Simulation summary

bare W(110) surface, WF6 adsorbed on a full inhibitor layer of butanethiol (bound by BuSH → C4H9S* + ½ H2; 6.1 per nm²), 1.48 nm² supercell | transition-state theory on optB88-vdW//r²SCAN+rVV10 (remark: not checked against measurements; the adsorbed precursor is ionized, so this holds only at about one per cell; with estimated vibrations) | activation energy for molecular desorption from the Arrhenius equation at 400 °C 0.79 eV | 250 °C rate constant for desorption as the intact molecule, as log10(k/s⁻¹) 7.8 | 400 °C rate constant for desorption as the intact molecule, as log10(k/s⁻¹) 9.6 | 550 °C rate constant for desorption as the intact molecule, as log10(k/s⁻¹) 10.6